DFT results

the aqueous cleavage of the Si-H bond of Si(SiH3)(NH2)(OH)-H (a cluster model of silicon with nitrogen) by HF (explicit solvation by 3 further H2O, 1 mol dm⁻³ etchant, by an associative mechanism) was studied in DLPNO-CCSD(T)/CBS//B3LYP-D4 plus ωB97M-V/SMD solvation (remark: this method missed its lab check), where its ΔG of the reactant complex vs. separated reactants (25 °C) equals 13.5 kJ/mol, its Gibbs energy of the first transition state relative to the separated reactants (Si-F forms and Si-O forms, 25 °C) equals 55.4 kJ/mol, its ΔG(INT) vs. separated reactants (adduct, 25 °C) equals 11.8 kJ/mol, its ΔG(TS2) vs. separated reactants (Si-H breaks, 3 H transfers, 25 °C) equals 70.5 kJ/mol and its G_rel of the product complex (25 °C, reference: infinitely separated reactants) equals -124.9 kJ/mol. the gas-phase protolysis Pt(MeCp)(CH3)3 + N2H4 → Pt(NH2NH)(CH3)3 + MeCpH (MeCpH: 1-methylcyclopentadiene) was studied in transition-state theory with Eckart tunneling on r2SCAN-D4//ωB97X-D3(BJ) (remark: the same calculation in ωB97M-V missed its lab check on rates), where its log10 k at 100 °C (high-pressure limit, k in cm³ molecule⁻¹ s⁻¹) equals -26.5, its log10 k at 200 °C (high-pressure limit, k in cm³ molecule⁻¹ s⁻¹) equals -24.0, its log10 k at 300 °C (high-pressure limit, k in cm³ molecule⁻¹ s⁻¹) equals -22.4 and its log10 k at 400 °C (high-pressure limit, k in cm³ molecule⁻¹ s⁻¹) equals -21.3.